Simulation summary

wurtzite GaN (P63mc), Cd on Ga's site next to Mn on Ga's site, charge -1, spin 2, about Cs symmetry, nucleus: Mn with 4 N at 1.87 to 2.01 Å, part of the defect and with the most spin
functional: HSE06
remark: not checked against measurements
⁵⁵Mn quadrupole coupling constant C_Q: -33.7 MHz
electric field gradient asymmetry parameter: 0.86

rutile SnO2 (P4_2/mnm, tetragonal), Mn_Sn defect, charge 0, spin 3/2, about D2h symmetry, nucleus: Mn with 6 O at 1.94 to 1.96 Å, part of the defect and with the most spin
functional: DD-PBE0 on HSE06 geometries
remark: not checked against measurements
⁵⁵Mn quadrupole coupling constant C_Q: -7.60 MHz